DFT results

| compound | functional | molar reaction entropy ΔrS at T = 298 K and p = 1 bar [J/(mol K)] | reaction zero-point energy change ΔE_ZPE [kJ mol⁻¹] |
|---|---|---|---|
| gas-phase oxidative-addition pathway from IrH(CO)₃ + H₂O to IrH₂(OH)(CO)₃ | ωB97X-D3(BJ) | -151.5 | 7.4 |
| BBr₃ + CH₃ → BBr₂ + CH₃Br (abstraction, gas phase) | ωB97X-D3(BJ) | 19.7 | 14.1 |